[r²SCAN+rVV10] PrBr3 (praseodymium bromide) [P63/m]: mean atoms-in-molecules (AIM) charge on Pr = 2.06 e, mean atoms-in-molecules (AIM) charge on Br = -0.69 e
[r²SCAN+rVV10] Y6GaSe4 (yttrium gallium selenide) [Cmcm]: mean atoms-in-molecules (AIM) charge on Y = 1.49 e, mean atoms-in-molecules (AIM) charge on Ga = -2.39 e, mean atoms-in-molecules (AIM) charge on Se = -1.64 e
[r²SCAN+rVV10] LaAl3Br12 [P3121]: mean atoms-in-molecules (AIM) charge on La = 2.02 e, mean atoms-in-molecules (AIM) charge on Al = 2.36 e, mean atoms-in-molecules (AIM) charge on Br = -0.76 e
[r²SCAN] CuGa3 [P4/mmm]: mean atoms-in-molecules (AIM) charge on Cu = -0.16 e, mean atoms-in-molecules (AIM) charge on Ga = 0.05 e
[r²SCAN] Mn-Ir-Al compound MnIr2Al8 [Immm]: mean atoms-in-molecules (AIM) charge on Mn = -0.98 e, mean atoms-in-molecules (AIM) charge on Ir = -5.20 e, mean atoms-in-molecules (AIM) charge on Al = 1.42 e
[r²SCAN] Y2ZrCu4Si4 [Immm]: mean atoms-in-molecules (AIM) charge on Y = 1.64 e, mean atoms-in-molecules (AIM) charge on Zr = 1.53 e, mean atoms-in-molecules (AIM) charge on Cu = -0.35 e, mean atoms-in-molecules (AIM) charge on Si = -0.85 e
[r²SCAN+rVV10] RbLi2AsI6 [R-3]: mean atoms-in-molecules (AIM) charge on Rb = 0.84 e, mean atoms-in-molecules (AIM) charge on Li = 0.91 e, mean atoms-in-molecules (AIM) charge on As = 0.69 e, mean atoms-in-molecules (AIM) charge on I = -0.56 e
[r²SCAN] Sr2LaIn [P4mm]: mean atoms-in-molecules (AIM) charge on Sr = 0.81 e, mean atoms-in-molecules (AIM) charge on La = 0.15 e, mean atoms-in-molecules (AIM) charge on In = -1.77 e